Sn2NiCu2Ag3 (#6), +4.5% biaxial strain in the (001) plane, other dimensions held / DFT-PBEsol / DOS within ~0.2 eV of E_F 0.378 states/eV per atom / E(ε) − E(0) 42.81 meV per atom / ⟨σ_∥⟩ (tension positive) 8.354 GPa
2H-InCuO2 (#194) / GW (G₀W₀@PBE) / calculated bandgap 1.47 eV